Co interstitial in a-CaMgSi2O6, charge q = +2, average of all cells / r²SCAN+rVV10 on r²SCAN geometries (remark: not checked against measurements; a learned potential made the glass) / barrier to migrate 10 Å from its lowest site 2.23 eV
clean (0001) facet of Ru, reaction Ru(chd)(CO)3 → Ru(chd)(CO)2* + CO* (Ru(chd)(CO)3 = tricarbonyl(1,3-cyclohexadiene)ruthenium) at a full inhibitor layer of acetic acid (bound by AcOH → C2H3O2* + ½ H2; 7.6 per nm²), supercell area 1.57 nm², p_gas = 10 Pa / transition-state theory on optB88-vdW//r²SCAN+rVV10 (remark: not checked against measurements; a surface atom is drawn up, over an unknown barrier; from a constrained structure, not a true saddle; the final products' energy is unknown; the inhibitors move aside, over an unknown barrier; the top may be a constrained point on the way into the layer; with estimated vibrations) / log10 of the net rate per site in s⁻¹, ignoring competing reactions (150 °C) -42.8 / log10 of the net rate per site in s⁻¹, ignoring competing reactions (250 °C) -35.4 / log10 of the net rate per site in s⁻¹, ignoring competing reactions (350 °C) -30.3
GeSi3 (P-4m2), Fe on Si's site, an ordered alloy, on the 2g site with 2 Si + 2 Ge neighbours at a mean 2.38 Å, with the pure elements as reservoirs / r²SCAN with HSE06 band edges (remark: not checked against measurements) / formation energy with Fermi level in mid gap 2.42 eV / most stable charge with Fermi level in mid gap 0.00 e
clean (110) facet of Mo, reaction [O]* + Mo(CO)6 → [O]Mo(CO)5* + CO at a full inhibitor layer of CF3COOH (bound by CF3COOH → C2OF3* + O* + ½ H2; 3.9 per nm²), less one molecule per cell,, lateral cell area: 1.54 nm² / r²SCAN+rVV10 (remark: not checked against measurements) / reaction energy (from the separated reactants to the adsorbed products) -0.18 eV / reaction energy (from the separated reactants to the separated products) 0.46 eV
gaseous SiHFBr, name: bromofluorosilyl radical / CCSD(T)//ωB97X-D3(BJ) / adiabatic ionization energy 7.89 eV
copper (Fm-3m, No. 225), migration of a substitutional Zn impurity atom into a neighboring V_Cu, d = 2.53 Å, Δ(x, y, z) = (0, 0.5, 0.5) in fractional coordinates / r²SCAN + a wind-force scattering model (remark: this method missed its lab check) / electron-wind coefficient K, the wind's effective charge times the resistivity (negative if pushed along the electron flow) (current along the jump) -70 μΩ cm
an extra O atom in amorphous Ta4N5, mean over cells / r2SCAN (remark: not checked against measurements; a lower path may have been missed; a learned potential made the glass) / zero-point correction to the activation energy of permeation (from triplet O2 gas) 0.03 eV
hydrogenated amorphous silicon carbon nitride (SiCN:H) with 39 at.% H (model composition Si36N22C28H54), one NH3 molecule, at the minimum-energy site of one simulation cell, centre 0.33 Å from the closest atom of the guest-free glass, closest contact N···Si = 1.80 Å / rev-vdW-DF2 on r²SCAN+rVV10 geometries (remark: not checked against measurements; the glass is a bond-switching model; bonds of the glass change) / solution energy (from the free gas, negative if bound) -1.03 eV
amorphous In-Ga mixed oxide with a molar In-to-Ga ratio of 1:1, O atom (bonded to 1 In and 2 Ga; 2.82 Å from the defect) at an O vacancy holding one H (charge +1; as H on metal; the missing O was bonded to 2 In and 1 Ga; nearest metals In at 1.8 Å, In at 2.0 Å, Ga at 2.8 Å, In at 3.6 Å and Ga at 3.7 Å) / r2SCAN (remark: such values missed their lab check; a learned potential made the glass; includes a lasting rearrangement of the glass) / quadrupole coupling C_Q of ¹⁷O 6.02 MHz / field-gradient asymmetry η 0.27
La in place of Zr at the 180° domain wall on (100) in polar orthorhombic (Pca21) ZrO2, with the tetragonal pattern kept and the polar layers in register, charge -1, defect at (0, 0, 0) of the non-polar parent's cell, one defect per 51 Å² of wall, wall moving with oxygen staying in its cation tetrahedron / LDA on r²SCAN+rVV10 geometries (remark: not checked against measurements; the wall slides freely from some places; the fixed cell favours places midway through a step; depends on the cell's width; uncorrected for its images' field, which can attract the wall) / highest overall climb for the wall to pass the defect (easier direction) 0.323 eV / highest overall climb for the wall to pass the defect (harder direction) 0.329 eV
wurtzite GaN with Mg on 25% of the cation sites and Sn on 25% of the cation sites, stress-free, one quasi-random Ga24Mg12Sn12N48 cell / PBEsol (remark: not checked against measurements; the gap is narrow, which makes responses unsure) / static permittivity perpendicular to c (at fixed strain) 11.43 / static permittivity along c (at fixed strain) 12.96
silicon (Fd-3m, No. 227), under (001)[100] shear, all other stress components relaxed / PBEsol / true shear stress (at 21% shear strain) 11.0 GPa / true shear stress (at 22.3% shear strain) 11.0 GPa
monoclinic HfO2 (P21/c), Co on Hf's site, net spin 3 μB at charge +2 and 2 μB at charge +1, in a metastable form at charge +2 / HISS (remark: the same atoms are lower as another defect; the spin is unsure; such values missed their lab check) / effective phonon energy (charge +2, along the +2/+1 configuration coordinate) 27 meV / relaxation energy (charge +1, from the geometry of charge +2) 1.44 eV / Huang Rhys factor (charge +1, from the geometry of charge +2) 44 / effective phonon energy (charge +1, along the +2/+1 configuration coordinate) 29 meV / emission width at 0 K (electron capture at charge +2) 0.55 eV
rutile-type TiO2 with 1 substitutional Ba on the Ti sublattice and 1 vacancy on the O sublattice per 8-formula-unit cell, minimum-energy configuration among those examined, no residual stress, sp. gr. Cm, rutile parent-cell axes (a ≤ b) / PBEsol on r²SCAN+rVV10 geometries (remark: not checked against measurements; the rutile cell is partly reconstructed) / mean Born effective charge of O along a -2.52 e / mean Born effective charge of O along b -2.52 e / mean Born effective charge of O along c -2.85 e
monoclinic ZrO2 (P21/c) alloyed with Ga and Nb at 12.5% and 12.5% of the metal sites, respectively, no applied stress, one SQS realization with cell contents Zr24Ga4Nb4O64 / r²SCAN+rVV10 / mean static permittivity (at fixed strain) 21.7 / lowest principal static permittivity (at fixed strain) 17.7 / middle principal static permittivity (at fixed strain) 22.4 / highest principal static permittivity (at fixed strain) 24.9
amorphous InGaZnO4 with a low mass density of 5.24 g cm⁻³, Zn atom (neighbours O at 1.94, 1.96 and 1.97 Å; nearest metal Ga at 2.81 Å; 2.0 Å from the defect) at an O vacancy (charge +1; the missing O was bonded to 1 In, 1 Ga and 1 Zn; nearest metals Ga at 1.5 Å, Zn at 2.0 Å, In at 2.4 Å, Zn at 3.0 Å and In at 3.6 Å) / LAK on r²SCAN geometries (remark: a learned potential made the glass; this form is never the stable one in HSE06) / net s spin on the atom (in its PAW sphere) 0.026 electrons / net p spin on the atom (in its PAW sphere) 0.034 electrons / net d spin on the atom (in its PAW sphere) 0.023 electrons
Al–Cl bond scission of AlCl* to Al* + Cl* over W(110) / rev-vdW-DF2 (remark: DFT didn't follow the whole path) / Al-Cl distance in the transition state (breaking bond) 2.56 Å / magnitude of the transition state's imaginary frequency (rigid slab) 39 cm-1 / net Bader charge on the adsorbate in the transition state 0.01 e / zero-point correction to the forward barrier -0.02 eV
methyl-terminated OSG (SiCOH) with Me/Si ≈ 0.67 (Si27C18O45H54 cell), reaction Si-CH3 + H2O → Si-OH + CH4 of one molecule with one Si-CH3 bond, attack on Si bonded to 3 O and 1 C, cleaving one 1.83 Å bond to C that carries 3 H and 1 Si, at 110°, 111° and 113° to that bond, site chosen for low TS energy / transition-state theory on r²SCAN+rVV10 (remark: not checked against measurements; the glass is a bond-switching model; no tunnelling or back reaction) / log10 of the prefactor in s⁻¹ (including the zero-point term, 25 °C) 13.7 / log10 of the rate constant in s⁻¹ (once the molecule is beside the bond, 400 °C) -2.2 / log10 of the rate per bond in s⁻¹ (in equilibrium with the gas at 1 bar, 400 °C) -6.2 / log10 of the prefactor in s⁻¹ (including the zero-point term, 400 °C) 12.5 / log10 of the rate constant in s⁻¹ (once the molecule is beside the bond, 900 °C) 3.7 / log10 of the rate per bond in s⁻¹ (in equilibrium with the gas at 1 bar, 900 °C) -1.3
gaseous Ru(CO)2(PF3), name: dicarbonyl(trifluorophosphine)ruthenium / ωB97M-V//ωB97X-D3(BJ) / change in the cation's energy on relaxing from the neutral's geometry -0.85 eV / change in the anion's energy on relaxing from the neutral's geometry -0.36 eV
α-cristobalite SiO2(101) surface with 4.9 single silanols/nm², etch step (*O)2SnF2 + HCl(g) → (*O)SnClF2 + *OH (HCl breaking the Sn-O back bond; once the site has reacted with 1 HF; Sn in place of the reacting Si atom; the site also has a dative bond to *OH), periodic slab with a lateral area of 1.63 nm² / RPBE//r²SCAN+rVV10 (remark: not checked against measurements; a lower adsorbed state, with the proton already passed, may exist) / adsorption energy before reaction (negative if bound) -0.08 eV
amorphous Ga-Zn oxide (Ga:Zn = 5:1), Ga atom (bonded to 4 O at 1.81 to 1.86 Å), defect-free, quenched sample 2 / HSE06 on r²SCAN geometries (remark: such values missed their lab check; a learned potential made the glass) / quadrupole coupling C_Q of ⁷¹Ga -17.4 MHz
otherwise H-covered Si(110), reaction PH3(g) → PH2* + H* (dissociative adsorption) at two bonded surface atoms (bare Ge and bare Ge), 1.25 nm² cell / transition-state theory on RPBE//r²SCAN+rVV10 (remark: r2SCAN+rVV10 missed its lab check on barriers) / log10 of the rate of crossing the barrier in s⁻¹ (from the gas at 1 Torr, per free site, 400 °C) -2.4 / log10 of the rate of crossing the barrier in s⁻¹ (from the gas at 1 Torr, per free site, 600 °C) -1.3 / log10 of the rate of crossing the barrier in s⁻¹ (from the gas at 1 Torr, per free site, 800 °C) -0.6 / log10 of the rate of crossing the barrier in s⁻¹ (from the gas at 1 Torr, per free site, 1000 °C) -0.1
iridium (Fm-3m, No. 225), O_Ir–O_Ir pair (both O atoms off-center), 108-site supercell, 2.41 Å apart, on lattice sites 2.72 Å apart, sharing no host neighbours, one O beside 2 Ir, one O beside 3 Ir / PBEsol on rescaled r²SCAN geometries (remark: the same calculation in r2SCAN missed its lab check on indium's pairs in Cu and Ag; may include binding to the vacancy beside O; the interaction reaches far, so further shells and periodic images may matter) / binding energy (positive if they attract) 0.670 eV
adsorbate-free monoclinic ZrO2(-111) surface, ordered monolayer of the carboxylic acid C5H10O2 (R-COOH → RCOO* + H*, R = butyl, H* on a surface anion), areal density 4.51 nm⁻², 2-molecule supercell / rev-vdW-DF2 (remark: this kind of calculation missed its lab check; such changes were mostly too negative) / change in work function on coating (the step in the vacuum level, with no band bending) -0.96 eV
Hf in place of one Ti atom 1.8 Å below the Si-terminated C54-TiSi2(111) surface, axes a < b < c / rev-vdW-DF2 (remark: this method missed its lab check on pure metals; the clean surface is partly reconstructed) / substitution energy (Hf taken from solid Hf, Ti returned to solid Ti) -0.06 eV / segregation energy (from the like site 4.7 Å deep, negative if this site is favored) -0.40 eV
amorphous Si3N4 surface bearing 4.3 fluorine atoms and 4.3 NH groups per square nanometer, etch step (*N)3SiF + HF(g) → (*N)2SiF2 + *NH (HF breaking the Si-N back bond), fourfold-coordinated Si, initially 1.58 Å from F and 1.73/1.77/1.80 Å from its N neighbors, 1.80 Å bond dissociates, 1.16 nm² simulation cell / HSE06-D3(BJ)//r²SCAN+rVV10 (remark: not checked against measurements; one patch of a glass that a learned potential made; one site of one small amorphous model; the surface is metastable, as it has a lower form) / adsorption energy before reaction (negative if bound) -0.47 eV
gas-phase electron-impact dissociative ionization e + GeCl3(OSiH3) → GeCl3⁺ + SiH3O + 2e / r²SCAN-D4//ωB97X-D3(BJ) (remark: not checked against measurements) / thermochemical threshold energy at 0 K 12.64 eV
HF-assisted hydrolysis of the Si–O bond in the SiO2 cluster model Si(OH)3-OSiH3 in aqueous solution, with 3 extra explicit water molecules and 1 M etchant, via an associative route other than the lowest route identified / PBE0-D3(BJ)/SMD//B3LYP-D4 (remark: this method missed its lab check) / Gibbs energy barrier at 25 °C (largest rise from the reactants or any minimum reached first) 87.9 kJ/mol
ferroelectric Pca2_1 Hf0.5Zr0.5O2(001) film sandwiched between Ir(110) electrodes under short-circuit conditions, 8 cation planes thick, ordered alloy, fcc Ir strained to fit the film, abrupt single-domain model, polarization counted from cubic fluorite, polarized from bottom to top, with one O moved from the film's outermost layer into the electrode at the bottom interface, one per 79 Å², neutral cell, planes counted from the interface that the polarization points away from / r²SCAN+rVV10 (remark: not checked against measurements) / mean cation Bader charge in cation plane 1 2.57 e / mean cation Bader charge in cation plane 2 2.67 e / mean cation Bader charge in cation plane 3 2.67 e / mean cation Bader charge in cation plane 4 2.67 e / mean cation Bader charge in cation plane 5 2.67 e / mean cation Bader charge in cation plane 6 2.67 e
Al replacing Ni at the Σ5 (310) symmetric tilt boundary about [001] in fluorite-structured NiSi2, preferred segregation site, areal solute density 1/0.92 nm⁻² / r2SCAN / shortest Al-Ni distance from the solute 2.33 Å / shortest Al-Si distance from the solute 2.42 Å / Bader charge of the Al solute 2.08 e / Voronoi volume of the Al solute 15.2 Å³
gaseous CrO2Cl⁺, singlet, cation of: chlorodioxochromium / ωB97X-D3(BJ) / Cr-O distance (center to ligand) 1.513 Å / Cr-Cl distance 2.041 Å / Cl-Cr-O angle 112 degrees / O-Cr-O angle 108 degrees
Mg3Ir (P63/mmc, No. 194), r2SCAN-relaxed structure / PBEsol + Boltzmann transport with a constant mean free path (remark: the same calculation in r2SCAN missed its lab check) / apparent carrier density from the size of the mean Hall coefficient at 295 K 6.65 ×10²² cm⁻³ / Hall mobility at 295 K per nm of mean free path 0.614 cm²/(V s)